DFT (r2SCAN) predicts that the (100)-oriented twin boundary within monoclinic HfO2 has a d_min(Hf-Hf) of 3.30 Å, a shortest Hf···O contact of 2.04 Å and a d_min(O-O) of 2.52 Å.
DFT (r2SCAN) gives the (11-22)[1-100] symmetric tilt grain boundary in hcp Hf a closest Hf-Hf approach of 2.98 Å.
DFT (r2SCAN) predicts that the Σ5 (210)[001] symmetric tilt grain boundary in rock-salt HfN has a closest Hf-Hf approach of 2.87 Å, a nearest-neighbour Hf–N spacing (minimum) of 2.15 Å and a closest N-N approach of 2.82 Å.